DFT results

surface reaction Cu(cyclo[CH2CH2CHCHCH2CHCHCH])_ads → Cu_ads + cyclo[CH2CH2CHCHCH2CHCHCH]_ads on Cu(111); r²SCAN+rVV10//rev-vdW-DF2 (remark: the same calculation in rev-vdW-DF2 missed its lab check; DFT didn't follow the whole path); transition-state energy relative to the adsorbed reactant 0.58 eV